slab of GaN(101̄0) with one OH adsorbed at each top-layer Ga site and one H at each top-layer N site, etch step *Ga + *OH + HCl(g) + H2O(g) → *Ga-Cl + H2O(g) + H2O(g) (HCl turning OH into H2O, with H2O as the proton's relay), lateral cell size: 0.99 nm²
functional: HSE06-D3(BJ)//r2SCAN+rVV10
computed energy gap Eg of the thin slab with its surface states prior to the reaction: 3.84 eV
slab HOMO energy vs. vacuum before the reaction step: -7.13 eV
lowest unoccupied level of the slab relative to the vacuum level before reaction: -3.30 eV
computed band gap of the thin slab at the transition state, including surface states: 3.82 eV
computed thin-slab band gap including surface states after the reaction step and removal of any gaseous product: 3.85 eV
highest occupied orbital energy ε_HOMO of the slab relative to E_vac (post-step, any volatile product removed): -7.42 eV